La2RhPt in P21/m
functional: DFT (r2SCAN)
elastic tensor component C44: 22.6 GPa
elastic tensor component C55: 20.8 GPa
elastic tensor component C66: 33.5 GPa
elastic tensor component C15: 0.7 GPa
elastic tensor component C25: -0.4 GPa
elastic tensor component C35: -8.3 GPa

SrO in P63/mmc
functional: DFT (r2SCAN)
O 2p PDOS per atom integrated over occupied states: 5.4
mean energy of the filled oxygen 2p states measured from the valence band edge: -0.76 eV

Ag3NpI8 in R-3m
functional: r2SCAN+rVV10
minimum silver–iodine bond distance d_min: 2.87 Å
minimum neptunium–iodine bond distance d_min: 3.01 Å

Ba3Cu2Al2F16 in P21
functional: hybrid DFT (HSE06)
calculated energy band gap: 5.09 eV

Au6Ge2Bi in C2/m
functional: DFT (r2SCAN)
spectral width of the indefinite-permittivity range: 0.00 eV
mean ε2 over 800–2500 nm (interband only, no Drude term): 63

Gd2CuGa3 in P3m1
functional: DFT (r2SCAN)
minimum copper–gallium bond distance d_min: 2.54 Å
shortest Ga–Ga distance: 2.60 Å
minimum gadolinium–copper bond distance d_min: 2.93 Å
minimum gadolinium–gallium bond distance d_min: 2.98 Å

CaY2Pd4Ga2 in C2/m
functional: DFT (r2SCAN)
avg. Bader charge (Ca): 1.43 e
avg. Bader charge (Y): 1.68 e
avg. Bader charge (Pd): -1.16 e
avg. Bader charge (Ga): -0.08 e

Ta4Rh2N in Fd-3m
functional: DFT (r2SCAN)
Rh-site μ_spin magnitude (incl. SOC): 0.21 μB
net spin magnetisation including spin-orbit coupling: 1.23 μB per formula unit

MnIn(BF4)F2 in C2
functional: r2SCAN+U
crystal density: 3.06 g/cm³

double perovskite Sr2CaMoO6
functional: r2SCAN with spin–orbit coupling
spin-orbit-induced spin splitting in the valence band: 0.00 meV
k-linear spin-splitting coefficient of the valence band: 0.00 eV Å
CB spin splitting: 0.00 meV
conduction band spin splitting parameter αc: 0.00 eV Å

UPtIn in P-62m
functional: DFT (r2SCAN)
remark: metallic, and in good metals electrons carry most of the heat
bulk/shear modulus ratio: 2.59
longitudinal speed of sound: 3.51 km/s
transverse sound velocity: 1.77 km/s
average sound speed v_avg: 1.99 km/s
Debye temperature θD: 210 K
κ_min: 0.50 W m⁻¹ K⁻¹

AlVMoO6 in P42nm
functional: r2SCAN+U shifted to the HSE06 gap
ordinary index no at 589 nm (E ⊥ c): 2.79
c-axis refractive index at 589 nm: 2.83

FeNi3Pt2 in Fmmm
functional: DFT (r2SCAN)
plasma frequency: 4.62 eV
Fermi velocity vF (rms): 3.33 ×10⁵ m/s
ρ0 × λ: 11.6 ×10⁻¹⁶ Ω m²
minimum unscreened plasma frequency: 3.92 eV
highest plasma frequency ωp in any direction: 5.71 eV
ρλ along the most favorable axis: 7.40 ×10⁻¹⁶ Ω m²

BaMgNiGa2 in P4/mmm
functional: DFT (r2SCAN)
cell volume per atom: 21.9 Å³ per atom

ScNiIrGa in I-4m2
functional: DFT (r2SCAN)
orbital-resolved DOS at EF for Sc 3d (eV⁻¹ per Sc atom): 0.32
orbital-resolved DOS at EF for Ni 3d (eV⁻¹ per Ni atom): 0.32
orbital-resolved DOS at EF for Ir 5d (eV⁻¹ per Ir atom): 0.21
orbital-resolved DOS at EF for Ga 4s (eV⁻¹ per Ga atom): 0.024
orbital-resolved DOS at EF for Ga 4p (eV⁻¹ per Ga atom): 0.24

Y2ZnSe in R-3m
functional: DFT (r2SCAN)
volume-normalized absorption cross section of a small nanosphere in water (400–700 nm): 25 μm²/μm³
volume-normalized absorption cross section of a small nanosphere in water (700–1350 nm): 9.8 μm²/μm³

YZrCo2Al in Imm2
functional: DFT (r2SCAN)
E_form: -0.29 eV per atom

SmRu4Sn6 in I-42m
functional: DFT (r2SCAN)
N(EF) including spin-orbit coupling: 0.60 per eV per atom

C13H11Br2NO in P-1
functional: r2SCAN+rVV10
avg. Bader charge (C): 0.08 e
avg. Bader charge (H): 0.21 e
avg. Bader charge (O): -1.24 e
avg. Bader charge (N): -1.37 e
avg. Bader charge (Br): -0.39 e

LuP5O14 in C2/c
functional: r2SCAN with spin–orbit coupling
r2SCAN+SOC band gap: 6.25 eV

MnCuSb in F-43m
functional: DFT (r2SCAN)
orbital-resolved DOS at EF for Mn 3d (eV⁻¹ per Mn atom): 0.072
orbital-resolved DOS at EF for Cu 3d (eV⁻¹ per Cu atom): 0.028
orbital-resolved DOS at EF for Sb 5s (eV⁻¹ per Sb atom): 0.010
orbital-resolved DOS at EF for Sb 5p (eV⁻¹ per Sb atom): 0.085

C11H9CeN2O7 in P-1
functional: r2SCAN+rVV10
formation energy relative to the convex hull: 151 meV atom⁻¹
cohesive energy: 5.43 eV per atom
crystal density: 2.22 g/cm³

Zr4InBiN2 in P-6m2
functional: DFT (r2SCAN)
reflectivity (450 nm): 52 %
reflectivity (550 nm): 58 %
reflectivity (633 nm): 60 %
reflectivity (650 nm): 58 %

Th2ScNi2 in P4/mbm
functional: DFT (r2SCAN)
Re(ε) at 633 nm: -5.9
imaginary part of the dielectric function at 633 nm: 24

Y2AgZn4Al3 in P-4m2
functional: DFT (r2SCAN)
wavelength at the reflectance minimum: 480 nm
dip reflectivity R_dip: 50 %

Ac2IrTe in R-3m
functional: r2SCAN+rVV10
average Bader volume of Ac: 26.5 Å^3
average Bader volume of Ir: 35.2 Å^3
average Bader volume of Te: 44.0 Å^3

CrGeSe3 in R-3
functional: r2SCAN+rVV10
unsigned quadrupole coupling constant (QCC) of Ge: 36.5 MHz
highest ν_NQR(Ge): 6.09 MHz
main component Vzz of the EFG tensor at Se: 26.6 ×10²¹ V/m²
asymmetry parameter of the electric field gradient at Se: 0.23

C5H13KN2O9P2 in P-1
functional: r2SCAN+rVV10
CB effective mass mn* within the layers: 2.0 m_0
m*_DOS (electrons): 3.4 m_0
Nc at 300 K: 1.6e+20 cm⁻³
gap to the next-higher conduction band: 0.62 eV
hole effective mass: 7.3 m_0
in-plane hole effective mass: 5.3 m_0

Fe17InO24 in Imm2
functional: r2SCAN+U shifted to the HSE06 gap
long-wavelength refractive index: 2.42
electronic dielectric constant: 5.84
n at 589 nm: 2.20
zero-frequency electronic birefringence Δn(0): 0.130
double refraction for 589 nm light: 0.218
direct absorption onset at α = 1 μm⁻¹: 1.37 eV

Zr2Cu3Ga4 in Cmce
functional: DFT (r2SCAN)
plasma frequency: 3.59 eV
Fermi velocity vF (rms): 4.88 ×10⁵ m/s
ρ0 × λ: 19.8 ×10⁻¹⁶ Ω m²
minimum unscreened plasma frequency: 3.00 eV
highest plasma frequency ωp in any direction: 4.23 eV
ρλ along the most favorable axis: 14.5 ×10⁻¹⁶ Ω m²

K2S2 in P-62m
functional: r2SCAN+rVV10
compression modulus: 22 GPa

Ba2Au4GaGe3 in P-4m2
functional: DFT (r2SCAN)
compression modulus: 74 GPa